Computed values

When holes in Cu2GaAlSe2S2 in C2 is calculated with r2SCAN + SOC, the Seebeck coefficient at 600 K and a carrier concentration of 1e+18 cm⁻³ is 702 μV K⁻¹, the Seebeck coefficient at 600 K and a carrier concentration of 1e+19 cm⁻³ is 504 μV K⁻¹, the Seebeck coefficient at 600 K and a carrier concentration of 1e+20 cm⁻³ is 314 μV K⁻¹ and the Seebeck coefficient at 600 K and a carrier concentration of 1e+21 cm⁻³ is 157 μV K⁻¹.